DFT results

compound & space group & theory & result \\
\hline
Co4Mn3V & No. 139 & r2SCAN meta-GGA & magnetic moment at the V site -1.07 Bohr magnetons; magnetic moment at the Co site 1.48 Bohr magnetons \\
Pt8Co2Fe & No. 12 & r2SCAN meta-GGA & iron 3d density of states at the Fermi energy per eV per iron atom 0.62; cobalt 3d density of states at the Fermi energy per eV per cobalt atom 1.00; platinum 5d density of states at the Fermi energy per eV per platinum atom 0.64 \\
Zn3CuSr3 & No. 12 & r2SCAN meta-GGA & Vzz at the Cu nucleus 1.84 ×10²¹ V/m²; ηQ(Cu) 0.90; magnitude of e²qQ/h at the Cu site 9.80 MHz; highest Cu NQR frequency 5.52 MHz \\
Ta3Ga & Cmcm & r2SCAN meta-GGA & heat of formation -0.18 eV/atom \\